{"formula": "ZnPd₂Si₂", "sg": "C2/m, No. 12", "xc": "r2SCAN+SOC", "average DOS within approximately ±0.4 eV of the Fermi level [states/eV per atom]": 0.286}
{"formula": "hP12-tungsten diboride", "sg": "P6₃/mmc, No. 194", "xc": "OFR2", "average DOS within approximately ±0.4 eV of the Fermi level [states/eV per atom]": 0.271}
{"formula": "VPd₃", "sg": "Fmmm, No. 69", "xc": "WC", "average DOS within approximately ±0.4 eV of the Fermi level [states/eV per atom]": 0.922, "near-EF spin polarization [%]": 23.07, "largest atomic spin magnetic moment [μB]": 0.506}
{"formula": "Ca₂Cu₂SbAs", "sg": "Imma, No. 74", "xc": "r2SCAN meta-GGA", "average DOS within approximately ±0.4 eV of the Fermi level [states/eV per atom]": 0.094, "frequency of the highest optical mode at Γ in the computed cell [cm^-1]": 223.3, "excess enthalpy over a mechanical mixture of P4/nmm CaCuAs and P4/nmm CaCuSb [meV atom⁻¹]": 12.49}
{"formula": "indium antimonide", "sg": "Cmcm, No. 63", "case": "+3.6% (010) biaxial strain, out-of-plane dimension fixed", "xc": "DFT-LDA", "average DOS within approximately ±0.4 eV of the Fermi level [states/eV per atom]": 0.464}
{"formula": "In₄SnPb₃", "sg": "C222, No. 21", "xc": "HISS", "average DOS within approximately ±0.4 eV of the Fermi level [states/eV per atom]": 0.425, "excess enthalpy over a mechanical mixture of I41/amd InSn and I41/amd InPb [meV atom⁻¹]": 2.300}
{"formula": "Pt4S2Se5Te", "sg": "P3m1", "case": "+0.5% biaxial strain in the (0001) plane", "xc": "DFT-LDA", "average DOS within approximately ±0.4 eV of the Fermi level [states/eV per atom]": 0.293}
{"formula": "TaNb4Mo", "sg": "Cmmm", "xc": "DFT (PBEsol)", "average DOS within approximately ±0.4 eV of the Fermi level [states/eV per atom]": 1.178, "arithmetic mean of the Voigt and Reuss shear moduli [GPa]": 36.41, "Hill-averaged Young's modulus [GPa]": 103.0, "frequency of the highest optical mode at Γ in the computed cell [cm^-1]": 236.0, "excess enthalpy over a mechanical mixture of Cmmm Nb₅Mo and Cmmm Ta₅Mo [meV atom⁻¹]": -8.647, "Poisson's ratio (Hill)": 0.414}
{"formula": "Mg6NiPtPd4", "sg": "I4/mmm", "xc": "HSE06 hybrid DFT", "average DOS within approximately ±0.4 eV of the Fermi level [states/eV per atom]": 0.241}
{"formula": "Pd4Te", "sg": "P-421c", "xc": "r2SCAN+SOC", "average DOS within approximately ±0.4 eV of the Fermi level [states/eV per atom]": 0.449}
{"formula": "Ag₆TeS₆", "sg": "R3̄m, No. 166", "xc": "HISS", "average DOS within approximately ±0.4 eV of the Fermi level [states/eV per atom]": 0.113}
{"formula": "Co₂RhNi₃Cd₆", "sg": "Immm, No. 71", "case": "constrained to the Co₂RhNi₃Zn₆ lattice", "xc": "DFT (PBEsol)", "average DOS within approximately ±0.4 eV of the Fermi level [states/eV per atom]": 0.618}
{"formula": "TiMnAlGa", "sg": "I4/mmm, No. 139", "xc": "HSE06 hybrid DFT", "remark": "doubtful: the cells may be in different spin or electronic states, so their differences needn't come from the stated change", "average DOS within approximately ±0.4 eV of the Fermi level [states/eV per atom]": 0.388, "near-EF spin polarization [%]": -16.26, "excess enthalpy over a mechanical mixture of P4/mmm TiMnAl₂ and P4/mmm TiMnGa₂ [meV atom⁻¹]": -3.741}
{"formula": "IrAgSn₄", "sg": "P4/mmm, No. 123", "xc": "HISS", "average DOS within approximately ±0.4 eV of the Fermi level [states/eV per atom]": 0.354}
{"formula": "Y₂ZnIn", "sg": "P4/mmm, No. 123", "xc": "r2SCAN+rVV10+SOC", "average DOS within approximately ±0.4 eV of the Fermi level [states/eV per atom]": 0.587}
{"formula": "Mn₂AlIn", "sg": "P4/mmm, No. 123", "xc": "HSE06 hybrid DFT", "average DOS within approximately ±0.4 eV of the Fermi level [states/eV per atom]": 0.370, "near-EF spin polarization [%]": -14.66, "largest atomic spin magnetic moment [μB]": 4.355, "excess enthalpy over a mechanical mixture of P4/mmm MnAl and P4/mmm MnIn [meV atom⁻¹]": 44.84}
{"formula": "Li₂PdCu₉", "sg": "P3̄m1, No. 164", "xc": "r2SCAN meta-GGA", "average DOS within approximately ±0.4 eV of the Fermi level [states/eV per atom]": 0.300, "arithmetic mean of the Voigt and Reuss shear moduli [GPa]": 44.14, "Hill-averaged Young's modulus [GPa]": 118.6, "frequency of the highest optical mode at Γ in the computed cell [cm^-1]": 427.5, "excess enthalpy over a mechanical mixture of Pm3̄m PdCu₃ and Pm3̄m LiCu₃ [meV atom⁻¹]": -4.194, "Poisson's ratio (Hill)": 0.344}
{"formula": "Sc₂Co₃Ir₃B₄", "sg": "Cmmm, No. 65", "xc": "WC", "average DOS within approximately ±0.4 eV of the Fermi level [states/eV per atom]": 0.516}
{"formula": "MgAl", "sg": "Cmmm, No. 65", "case": "constrained to the MgZn lattice", "xc": "DFT (PBEsol)", "average DOS within approximately ±0.4 eV of the Fermi level [states/eV per atom]": 0.364, "isotropically averaged Drude plasma energy [eV]": 8.657, "bulk resistivity × MFP, directional mean [10⁻¹⁶ Ω m²]": 7.952}
{"formula": "Ta2VN3", "sg": "P63/mmc", "xc": "r2SCAN+SOC", "average DOS within approximately ±0.4 eV of the Fermi level [states/eV per atom]": 0.361}
{"formula": "ReSn₄", "sg": "Fmmm, No. 69", "case": "constrained to the MnSn₄ lattice", "xc": "DFT (PBEsol)", "average DOS within approximately ±0.4 eV of the Fermi level [states/eV per atom]": 0.494, "frequency of the highest optical mode at Γ in the computed cell [cm^-1]": 208.3}
{"formula": "tungsten digermanide", "sg": "I4/mmm, No. 139", "xc": "r2SCAN meta-GGA", "average DOS within approximately ±0.4 eV of the Fermi level [states/eV per atom]": 0.223, "frequency of the highest optical mode at Γ in the computed cell [cm^-1]": 272.4}
{"formula": "YCo₂GeAs", "sg": "Fmm2, No. 42", "xc": "DFT (PBEsol)", "average DOS within approximately ±0.4 eV of the Fermi level [states/eV per atom]": 0.664, "near-EF spin polarization [%]": 14.83, "frequency of the highest optical mode at Γ in the computed cell [cm^-1]": 301.8, "largest atomic spin magnetic moment [μB]": 0.571}
{"formula": "Zr₂Mo₃Cr", "sg": "R3̄m, No. 166", "xc": "DFT (PBEsol)", "average DOS within approximately ±0.4 eV of the Fermi level [states/eV per atom]": 0.702, "frequency of the highest optical mode at Γ in the computed cell [cm^-1]": 339.4}